Computed values

BiSbTe2 [P3m1]; PBE+D3(BJ); theoretical ε(lowest unoccupied) − ε(highest occupied) 0.149 eV